monoclinic Ga₂O₃, vacancy–In complex (V_O–In_Ga), charge 0, on the O site with 3 Ga at 1.84 to 1.94 Å and the Ga site with 4 O at 1.84 to 1.87 Å, atom: Ga with 3 O at 1.86 to 1.91 Å and 1 In at 2.56 Å, 1.7 Å from the defect / HSE06 ΔSCF on r2SCAN geometries (remark: such values missed their lab check, which had only other elements) / core-level Ga 2p binding-energy shift (relative to the same site in the perfect crystal) -0.35 eV / core-level Ga 2p binding-energy shift (relative to the mean over Ga's sites in the perfect crystal) -0.30 eV
amorphous InGaZnO₄ cooled from the melt at 3 K/ps, metal atom (of those within 4 Å) whose 1s level changes most at interstitial H (charge +1) / HSE06 ΔSCF on r2SCAN geometries (remark: not checked against measurements; a learned potential made the glass; without the cell's charged background, about 0.2 eV higher per unit of positive charge; some sites include a lasting rearrangement of the glass) / core-level Ga 2p binding-energy shift (relative to its element's mean in the defect-free film, mean over 5 sites where that is Ga) -0.14 eV / core-level Ga 2p binding-energy shift (relative to its element's mean in the defect-free film, lowest of 5 sites where that is Ga) -0.58 eV / core-level Ga 2p binding-energy shift (relative to its element's mean in the defect-free film, highest of 5 sites where that is Ga) 0.10 eV / core-level In 3d binding-energy shift (relative to its element's mean in the defect-free film, mean over 15 sites where that is In) 0.24 eV / core-level In 3d binding-energy shift (relative to its element's mean in the defect-free film, lowest of 15 sites where that is In) -0.19 eV / core-level In 3d binding-energy shift (relative to its element's mean in the defect-free film, highest of 15 sites where that is In) 0.69 eV
amorphous indium gallium zinc oxide with an atomic ratio of In:Ga:Zn = 1:3:6, Ga atom (with a share of the trapped electrons; neighbours O at 1.82, 1.85 and 1.91 Å; nearest metal Zn at 2.59 Å; 1.65 Å from the defect) at an O vacancy (charge 0; the missing O was bonded to 2 Ga and 2 Zn; nearest metals Ga at 1.4 Å, Ga at 1.6 Å, Zn at 2.1 Å, Zn at 2.5 Å and Zn at 3.3 Å) / HSE06 ΔSCF on r2SCAN geometries (remark: not checked against measurements; a learned potential made the glass) / core-level Ga 2p binding-energy shift (relative to its element's mean in the defect-free film) -0.57 eV
amorphous indium gallium zinc oxide with an atomic ratio of In:Ga:Zn = 4:2:3, Ga atom (neighbours O at 1.83, 1.84 and 1.87 Å; H at 1.64 Å; nearest metal Ga at 3.18 Å; 1.64 Å from the defect) at an O vacancy holding one H (charge +1; as H on metal; the missing O was bonded to 2 In and 2 Ga; nearest metals Ga at 1.8 Å, Ga at 2.1 Å, In at 2.5 Å, In at 2.5 Å and Zn at 3.2 Å) / HSE06 ΔSCF on r2SCAN geometries (remark: not checked against measurements; a learned potential made the glass; without the cell's charged background, about 0.2 eV higher per unit of positive charge) / core-level Ga 2p binding-energy shift (relative to its element's mean in the defect-free film) 0.24 eV
amorphous indium gallium zinc oxide with an atomic ratio of In:Ga:Zn = 5:1:6, Ga atom (neighbours O at 1.89, 1.92, 1.92, 1.98 and 1.99 Å; nearest metal Ga at 3.03 Å), defect-free, quenched sample 3 / LAK ΔSCF on r2SCAN geometries (remark: not checked against measurements; a learned potential made the glass) / core-level Ga 2p binding-energy shift (relative to its element's mean in the defect-free film) 0.07 eV
amorphous indium gallium zinc oxide with an atomic ratio of In:Ga:Zn = 2:2:1, Ga atom (neighbours O at 1.86, 1.87 and 1.88 Å; H at 1.57 Å; nearest metal Zn at 3.14 Å; 1.57 Å from the defect) at interstitial H (charge -1; as H on metal; nearest metals Ga at 1.6 Å, Ga at 2.4 Å, Zn at 2.5 Å, Zn at 3.0 Å and In at 3.5 Å) / HSE06 ΔSCF on r2SCAN geometries (remark: not checked against measurements; a learned potential made the glass; usually not the lowest form at this charge; includes a lasting rearrangement of the glass; without the cell's charged background, about 0.2 eV higher per unit of positive charge) / core-level Ga 2p binding-energy shift (relative to its element's mean in the defect-free film) 0.33 eV
amorphous indium gallium zinc oxide with an atomic ratio of In:Ga:Zn = 4:1:1, Ga atom (with a share of the trapped electrons; neighbours O at 1.84, 1.89 and 1.97 Å; nearest metal In at 2.71 Å; 2.24 Å from the defect) at an O vacancy holding one H (charge -1; as H on metal; the missing O was bonded to 2 In and 2 Ga; nearest metals Ga at 1.8 Å, Ga at 2.2 Å, In at 2.3 Å, In at 2.3 Å and Ga at 3.4 Å) / LAK ΔSCF on r2SCAN geometries (remark: not checked against measurements; a learned potential made the glass; the structure isn't a minimum in HSE06; it may ionize in a larger cell; metals trap two of the electrons, and in HSE06 such forms are almost never as stable as charge +1; without the cell's charged background, about 0.2 eV higher per unit of positive charge) / core-level Ga 2p binding-energy shift (relative to its element's mean in the defect-free film) -0.08 eV